Within RPBE//r2SCAN+rVV10, the etch step (*O)2SiF2 + HF(g) + NH3(g) → (*O)SiF3 + *OH + NH3(g) (HF breaking the Si-O back bond, with NH3 as the proton's relay; once the site has reacted with 1 HF) on α-quartz SiO2(10-10) with 7.6 vicinal silanols per nm² (1.31 nm² cell) (remark: not checked against measurements; a proton is already shared or passed in the adsorbed state) is found to have a pre-reaction coadsorption energy of the two molecules (negative values indicate binding) of -0.95 eV.
An O atom (bonded to 2 Ga and 1 Zn; 3.87 Å from the defect) at interstitial H (charge +1; as a hydroxyl; nearest metals Ga at 2.3 Å, Zn at 2.6 Å, Zn at 2.6 Å, Ga at 3.1 Å and Zn at 3.1 Å) in a-Ga-Zn-O (cation ratio Ga:Zn = 2:1) was studied in DFT (r2SCAN) (remark: not checked against measurements; a learned potential made the glass; without the cell's charged background, about 0.2 eV higher per unit of positive charge; with the core hole its sign may differ), where its O 1s XPS binding energy shift (initial-state approximation) referenced to the mean of all O sites in the defect-free film equals 0.34 eV and its change in the atom's initial-state O 1s binding energy on introducing the defect equals 0.35 eV.
Within RPBE at r2SCAN's lattice, Hf at the Ge position paired with interstitial H in quartz-type GeO2 (charge +1, C1 symmetry) is found to have a d(H–O) at the defect of 1.022 Å and a H···O distance from the defect H atom to the nearest acceptor it points toward of 1.585 Å.
Within r2SCAN with a full core hole, an O atom (neighbours Zn at 1.86 Å (which has 4 O), Zn at 2.01 Å (5 O), In at 2.12 Å (5 O), In at 2.27 Å (5 O); 2.72 Å from the defect) at an O vacancy (charge 0; the missing O was bonded to 2 In and 2 Zn; nearest metals In at 1.6 Å, Zn at 1.9 Å, In at 2.2 Å, Zn at 2.7 Å and In at 3.8 Å) in a-In-Zn-O (cation ratio In:Zn = 5:1) (1 eV broadening, energy scale calibrated to ZnO's measured peak) (remark: such values missed their lab check; a learned potential made the glass; it may ionize in a larger cell) is found to have an O K-edge onset energy (σ = 0.25 Mb) of 531.84 eV, an absorption-weighted mean photon energy ⟨E⟩ at the O K edge from 528 to 548 eV of 538.66 eV, an O K-edge XANES peak energy (peak 1 of 2) of 534.3 eV and a position of the 2nd of 2 oxygen K-edge absorption peaks of 538.8 eV.
near-interface Ga dangling bond (N3 backbonds) + NH2, SiO2 on polar GaN (0.7 Å into the GaN from interface 1, the Ga face, (0001), of GaN against SiO2) was studied in hybrid DFT (HSE06) (remark: one site in one model; the passivant also bonds to other atoms; its depth differs with its charge), where its net magnetic moment (spin only) in charge state 0 equals 0.00 μB.
Ca on Al's site next to Ti on Al's site in wurtzite AlN (P63mc) (charge +1, spin 1/2, about C1 symmetry, nucleus: Ti with 4 N at 1.85 to 1.93 Å, part of the defect, 4.76 Å from the atom with the most spin) was studied in hybrid DFT (HSE06) (remark: not checked against measurements; the sign means little, as η is near 1), where its ⁴⁷Ti QCC equals -18.7 MHz and its η_Q equals 0.94.
Within HISS, interstitial F in amorphous In-Ga oxide (In:Ga = 1:5) (at a site where it rests at charge -1 as a fluoride ion, with F bonded to Ga at 1.83 Å, In at 2.15 Å, Fermi level at the conduction band minimum, against ½F2) (remark: a learned potential made the glass; not checked against measurements; one site in one model) is found to have a formation energy of the defect in the -1 charge state of -3.90 eV.
Within harmonic transition-state theory on rev-vdW-DF2, the reaction H2O2* → OOH* + H* on Pt(111) (remark: this method missed its lab check on barriers) is found to have a decadic logarithm of the forward rate coefficient in s⁻¹ at 200 °C of 7.6, a decadic logarithm of the forward rate coefficient in s⁻¹ at 300 °C of 8.3, a decadic logarithm of the forward rate coefficient in s⁻¹ at 400 °C of 8.9, a common logarithm of the rate constant of the back reaction in s⁻¹ per site, at 300 °C and unit coverages of 9.5 and a log10 of the reactive sticking probability at 300 °C of -3.0.
Within DFT (PBEsol), Au solute substituting for Ta at the edge dislocation with Burgers vector 1/2⟨111⟩ in Ta (Im-3m) (Burgers vector 1/2⟨111⟩, line along ⟨112⟩, glide plane (110), one defect per 8.0 Å of line) is found to have a d_NN(Au) in the bulk of 2.87 Å and a Löwdin charge of Au in the bulk of 0.71 e.
Within r2SCAN+rVV10//rev-vdW-DF2, SiH2F2* → SiHF2* + H* on Si-terminated HfSi(210) (b < c < a) (remark: not checked against measurements) is found to have a reaction energy with each species adsorbed separately of 0.38 eV.
Within r2SCAN+rVV10, a short-circuited TiN(111)/Hf0.5Zr0.5O2(001)/TiN(111) capacitor with a polar Pca2_1 film and Ti-terminated electrodes (8 cation planes thick, ordered alloy, rock-salt TiN strained to fit the film, abrupt single-domain model, polarization counted from cubic fluorite, with W in place of the metal of the electrode's first plane at its top interface, polarized toward the top interface, planes counted from the interface that the polarization points away from) (remark: not checked against measurements) is found to have a layer-projected DOS at the Fermi energy, cation layer 1 of 0.18 per eV per cation, a layer-projected DOS at the Fermi energy, cation layer 2 of 0.0083 per eV per cation, a layer-projected DOS at the Fermi energy, cation layer 3 of 0.00097 per eV per cation, a layer-projected DOS at the Fermi energy, cation layer 4 of 7.8e-05 per eV per cation, a layer-projected DOS at the Fermi energy, cation layer 5 of 2.8e-05 per eV per cation and a layer-projected DOS at the Fermi energy, cation layer 6 of 0.00029 per eV per cation.
Within RPBE on rescaled r2SCAN geometries, Ar at a vacancy trap on the Al sublattice of CoAl (Pm-3m) (remark: not checked against measurements; run without spin, though r2SCAN would give the crystal moments; the small cell strains the interstitial, raising its energy) is found to have a log₁₀ c_v for 50% Ar trapping at 100 °C (c_v in vacancies per host atom) of -86.8, a log₁₀ c_v for 50% Ar trapping at 400 °C (c_v in vacancies per host atom) of -48.1 and a log₁₀ c_v for 50% Ar trapping at 800 °C (c_v in vacancies per host atom) of -30.2.